[r2SCAN+U shifted to the HSE06 gap] Ba2V3HP6O22 (space group P-1): refractive index at long wavelengths = 1.69, electronic permittivity = 2.86, refractive index at 589 nm = 1.71, birefringence at long wavelengths = 0.019, birefringence at 589 nm = 0.023, Abbe number = 38
[r2SCAN shifted to the HSE06 gap] Cu2MnGeTe2S2 (space group Fmm2): refractive index at long wavelengths = 3.16, electronic permittivity = 9.99, refractive index at 589 nm = 3.26, birefringence at long wavelengths = 0.242, birefringence at 589 nm = 0.534, onset of direct absorption at 1 per μm = 1.22 eV
[r2SCAN+U+rVV10 shifted to the HSE06 gap] CsCrSnCl6 (space group P312): refractive index at long wavelengths = 1.81, electronic permittivity = 3.27, refractive index at 589 nm = 1.87, birefringence at long wavelengths = 0.065, birefringence at 589 nm = 0.079, Abbe number = 17
[r2SCAN+U shifted to the HSE06 gap] Mn2P2O7 (space group P21/c): refractive index at long wavelengths = 1.69, electronic permittivity = 2.86, refractive index at 589 nm = 1.71, birefringence at long wavelengths = 0.019, birefringence at 589 nm = 0.020, Abbe number = 67; vs observed: Mn2P2O7 (C2/m): refractive index 1.695 (at 589 nm)